- W(110)/monoclinic HfO2(010)/W(110) with an excess of 5.6 O atoms nm⁻², Hf atom (bonded to 7 O at 2.00 to 2.30 Å; bonded to the added O; 2.7 Å into the monoclinic HfO2(010) from the electrode's outer plane) at interstitial O (1.5 Å into the monoclinic HfO2(010) from the electrode's outer plane) in a stack: r²SCAN ΔSCF (remark: atoms' shifts narrowly missed their lab check; one small model of the interface; a final state screened by an electron from the metal, up to 1 eV under the poorly screened one; the oxide's binding energies are probably too high) Fermi-referenced Hf 4f binding energy of the solid minus the vacuum-referenced value for HfF4 gas -9.12 eV
- metal-insulator-metal stack (amorphous HfO2, TiN(001) electrodes, O excess of 5.2 atoms/nm²), Hf atom (bonded to 5 O at 1.88 to 2.15 Å; bonded to the added O; 3.4 Å into the amorphous HfO2 from the electrode's outer plane) at interstitial O (4.3 Å into the amorphous HfO2 from the electrode's outer plane) in a stack: r²SCAN ΔSCF (remark: atoms' shifts narrowly missed their lab check; one small model of the interface; the stack has a lower, rebuilt form; includes a wider rearrangement of the stack; atoms move off their sites; the oxide's binding energies are probably too high) Fermi-referenced Hf 4f binding energy of the solid minus the vacuum-referenced value for HfF4 gas -9.41 eV
- orthorhombic Hf0.5Zr0.5O2 capacitor with TiN(111) electrodes, Hf atom (bonded to 5 O at 2.01 to 2.22 Å and 1 Ti at 3.46 Å; 2.8 Å into the orthorhombic Hf0.5Zr0.5O2 from the electrode's outer plane that the polarization points away from) in a stack: PBEsol ΔSCF on r²SCAN geometries (remark: atoms' shifts narrowly missed their lab check; one small model of the interface; the stack's own moments are left out; a final state screened by an electron from the metal, up to 1 eV under the poorly screened one; the oxide's binding energies are probably too high) Fermi-referenced Hf 4f binding energy of the solid minus the vacuum-referenced value for HfF4 gas -8.90 eV
- monoclinic HfO2(001) between Ti3AlC(001) electrodes, Hf atom (bonded to 5 O at 2.02 to 2.33 Å and 1 Al at 2.99 Å; 2.6 Å into the monoclinic HfO2(001) from the electrode's outer plane) in a stack: PBEsol ΔSCF on r²SCAN geometries (remark: atoms' shifts narrowly missed their lab check; one small model of the interface; the stack's own moments are left out; a final state screened by an electron from the metal, up to 1 eV under the poorly screened one; the oxide's binding energies are probably too high) Fermi-referenced Hf 4f binding energy of the solid minus the vacuum-referenced value for HfF4 gas -8.72 eV
- monoclinic HfO2(001) slab confined between the (001) faces of two TaN electrodes, Hf atom (bonded to 4 O at 1.96 to 2.29 Å and 1 Ta at 3.16 Å; 3.0 Å into the monoclinic HfO2(001) from the electrode's outer plane) in a stack: PBEsol ΔSCF on r²SCAN geometries (remark: atoms' shifts narrowly missed their lab check; one small model of the interface; the stack has a lower, rebuilt form; a final state screened by an electron from the metal, up to 1 eV under the poorly screened one; the oxide's binding energies are probably too high) Fermi-referenced Hf 4f binding energy of the solid minus the vacuum-referenced value for HfF4 gas -8.45 eV